First-principles data

Within harmonic transition-state theory on optB88-vdW//rev-vdW-DF2, the decomposition of adsorbed Si(CH$_{3}$)$_{2}$(OC(CH$_{3}$)(CHC(CH$_{3}$)(O))) to adsorbed Si(CH$_{3}$)(OC(CH$_{3}$)(CHC(CH$_{3}$)(O))) and adsorbed CH$_{3}$ on Cu(111) (remark: the same calculation in rev-vdW-DF2 missed its lab check on barriers) is found to have a log10 of the forward rate constant in s⁻¹ (200 °C) of 0.6, a log10 of the forward rate constant in s⁻¹ (300 °C) of 2.8, a log10 of the forward rate constant in s⁻¹ (400 °C) of 4.4 and a log10 of the backward rate constant in s⁻¹ (300 °C, per site at unit coverages) of 9.8. CH$_{3}$OH* → CH$_{2}$OH* + H* on Ru(0001) with 1.9 chd per nm² (1.59 nm² cell, chd: 1,3-cyclohexadiene) was studied in r2SCAN+rVV10//rev-vdW-DF2 (remark: the same calculation in rev-vdW-DF2 missed its lab check on clean surfaces' barriers; the clean surface's cell may differ in width), where its energy of the transition state less that on the clean surface, both relative to the gas equals 0.44 eV. A defect pair of a substitutional As impurity and a substitutional Mg impurity (AsC–MgC) in C [No. 227] (charge 0, spin 1/2, about C3v symmetry, nucleus: C with 3 C at 1.48 to 1.57 Å and 1 Mg at 1.82 Å, 2.48 Å from the atom with the most spin, mean of 3 alike) was studied in r2SCAN on HSE06 geometries, where its net spin on the atom (in its Voronoi cell) equals 0.139 electrons. A defect pair of Si at the As position and Zn at the Ga position (SiAs–ZnGa) in cubic GaAs (charge -1, spin 1/2, about C3v symmetry, nucleus: Ga with 4 As at 2.45 to 2.46 Å, 6.14 Å from the atom with the most spin, mean of 3 alike) was studied in HSE (remark: the isotropic part lacks core polarization), where its principal ⁶⁹Ga hyperfine value (smallest in size) equals 5.90 MHz, its principal ⁶⁹Ga hyperfine value (middle in size) equals 6.32 MHz and its principal ⁶⁹Ga hyperfine value (largest in size) equals 13.7 MHz. Within r²SCAN, a free-standing 0.21 nm thick (100) film of W$_{2}$N [No. 141] (1 atomic layer) (remark: magnetic here, unlike the bulk, perhaps spuriously) is found to have a largest atomic magnetic moment of 1.55 μB, a lowest atomic magnetic moment (negative if opposed to the largest) of -1.55 μB and a net sum of the atomic magnetic moments (per 6-atom cell) of 0.00 μB. Mn substituting for Co at the Σ5 (310)[001] symmetric tilt grain boundary in fluorite CoSi2 (1.12 solute atoms per nm²) was studied in PBEsol + Landauer transport (remark: the same calculation in r2SCAN missed its lab check on pure metals' clean boundaries; a lower structure may exist; what a magnetic solute adds depends strongly on the functional; may not be converged), where its specific resistance of one spin channel alone (spin up) equals 4.58 fΩ m² and its specific resistance of one spin channel alone (spin down) equals 4.91 fΩ m². Within r2SCAN+rVV10 on rescaled rev-vdW-DF2 geometries, subsurface interstitial S under the N-terminated ε-TaN(10$\bar{1}$1) surface (1.2 S atoms/nm², most stable site 2.15 to 4.3 Å deep) (remark: the same calculation in rev-vdW-DF2 missed its lab check on pure metals) is found to have an absorption energy (S taken from gaseous H2S minus H2, negative if exothermic) of 6.39 eV and an energy relative to S on the surface of 9.59 eV. Within rev-vdW-DF2, the dissociation of adsorbed BHF into adsorbed BF and H on Ir(100) (remark: this method missed its lab check; the saddle is mainly another motion than the bond's breaking) is found to have an activation barrier from the adsorbed reactant of 0.00 eV. N on O's site next to Si on La's site in hexagonal La2O3 [P-3m1] (charge -1, spin 1/2, on the O site with 4 La at a mean 2.39 Å, about C1 symmetry, nucleus: La with 7 O at 2.40 to 2.91 Å, 3.81 Å from the atom with the most spin) was studied in r2SCAN on HSE06 geometries (remark: this charge is never the stable one; the cell is far too small for this state), where its net spin on the atom (in its Voronoi cell) equals 0.124 electrons. Within r2SCAN+rVV10//rev-vdW-DF2, the decomposition of adsorbed SiH$_{2}$I to adsorbed SiH$_{2}$ and adsorbed I on silicon-terminated HfSi(210) (indexed with b < c < a) (remark: not checked against measurements) is found to have a reaction energy (each species adsorbed separately) of -0.27 eV. An O atom (of a hydroxyl; neighbours Zn at 2.11 Å (which has 5 O), Zn at 2.13 Å (4 O), In at 2.32 Å (5 O); H at 0.989 Å; 0.99 Å from the defect) at interstitial H (charge +1; as a hydroxyl; nearest metals Zn at 2.4 Å, Zn at 2.5 Å, Zn at 2.6 Å, In at 2.7 Å and Zn at 3.0 Å) in amorphous In-Zn-O with In:Zn = 1:2 was studied in r²SCAN (remark: such values missed their lab check; a learned potential made the glass), where its quadrupole coupling C_Q of ¹⁷O equals -4.50 MHz and its field-gradient asymmetry η equals 0.77. The etch step (*O)3SiF + HF(g) + HF(g) → (*O)2SiF2 + *OH + HF(g) (HF breaking the Si-O back bond, with a second HF as the proton's relay) on NH$_{2}$-terminated α-cristobalite SiO$_{2}$(101) at 4.9 NH$_{2}$ nm⁻² (1.63 nm² cell) was studied in transition-state theory on r2SCAN+rVV10 (remark: this method missed its lab check on barriers; the products lie above the transition state; the surface is metastable, as it has a lower form), where its log10 of the rate constant of crossing the barrier in s⁻¹ (from the adsorbed state, 25 °C) equals -11.2, its log10 of the rate constant of crossing the barrier in s⁻¹ (from the adsorbed state, 250 °C) equals -1.3 and its log10 of the rate constant of crossing the barrier in s⁻¹ (from the adsorbed state, 600 °C) equals 3.9. Zn$_{0.67}$Mg$_{0.33}$O (wurtzite), Al content 8.33% of cation sites, compensating cation vacancies 4.17% of cation sites (stress-free, one quasi-random Zn26Mg16Al4O48 cell, uniform polarization reversal through the layered hexagonal structure) was studied in r²SCAN (remark: the same calculation in r2SCAN+rVV10 missed its lab check; real films switch at far lower fields), where its intrinsic coercive field from the path's steepest slope (forward) equals 8.1 MV/cm and its intrinsic coercive field from the path's steepest slope (backward) equals 7.6 MV/cm. Within r²SCAN, the O atom (of those within 4 Å) whose 1s level changes most at an O vacancy holding one H (charge -1; with two electrons trapped on metals) in amorphous In-Ga-O with In:Ga = 1:2 (remark: such values missed their lab check; a learned potential made the glass; some sites may ionize in a larger cell; some sites aren't minima in HSE06; some sites include a lasting rearrangement of the glass; most sites are probably less stable than at charge +1) is found to have a size of the quadrupole coupling C_Q of ¹⁷O (mean over the 3 sites where it's bonded to 2 In and 2 Ga) of 3.03 MHz and a size of the quadrupole coupling C_Q of ¹⁷O (mean over the 8 sites where it's bonded to 1 In and 2 Ga) of 4.89 MHz. Within DD-RSH-CAM, Ni on Zn's site in MgZn3Se4 [P-43m] (an ordered alloy) is found to have a distance from the Ni atom to its nearest neighbour, Se (charge 0) of 2.48 Å and a displacement of the Ni atom from the lattice site (charge 0) of 0.09 Å. Within r2SCAN with semicore states, an In atom (bonded to 5 O at 2.08 to 2.34 Å) in amorphous In-Ga oxide (In:Ga = 1:5) (defect-free, quenched sample 6) (remark: such values missed their lab check, which had only other elements; a learned potential made the glass) is found to have a quadrupole coupling C_Q of ¹¹⁵In of -211 MHz.